compound  method  remark  thermochemical threshold energy at 0 K [eV]
gas-phase dissociative electron attachment e⁻ + Zr(NMe2)2(OH) → Zr(NMe2)2 + OH⁻  PBE0-D3(BJ)//ωB97X-D3(BJ)  not checked against measurements; a ground state's spin is unsure  3.92